{"formula": "beta-AuSe", "sg": "C2/m", "xc": "r²SCAN+rVV10", "5d-projected local density of states at the Fermi level per eV per gold atom": 0.019, "4p-projected local density of states at the Fermi level per eV per selenium atom": 0.056}
{"formula": "ytterbium gallium germanide YbGaGe", "sg": "P6_3/mmc", "xc": "DFT-r2SCAN", "5d-projected local density of states at the Fermi level per eV per ytterbium atom": 0.42, "4f-projected local density of states at the Fermi level per eV per ytterbium atom": 0.49, "4s-projected local density of states at the Fermi level per eV per gallium atom": 0.035, "4p-projected local density of states at the Fermi level per eV per gallium atom": 0.19, "4s-projected local density of states at the Fermi level per eV per germanium atom": 0.014, "4p-projected local density of states at the Fermi level per eV per germanium atom": 0.11}
{"formula": "terbium nickel phosphide TbNi4P2", "sg": "P4_2/mnm", "xc": "DFT-r2SCAN", "5d-projected local density of states at the Fermi level per eV per terbium atom": 0.52, "3d-projected local density of states at the Fermi level per eV per nickel atom": 0.88, "3p-projected local density of states at the Fermi level per eV per phosphorus atom": 0.39}
{"formula": "Sr2NiAuN", "sg": "P4/mmm", "xc": "DFT-r2SCAN", "4d-projected local density of states at the Fermi level per eV per strontium atom": 0.36, "3d-projected local density of states at the Fermi level per eV per nickel atom": 0.74, "5d-projected local density of states at the Fermi level per eV per gold atom": 0.023, "2p-projected local density of states at the Fermi level per eV per nitrogen atom": 0.37}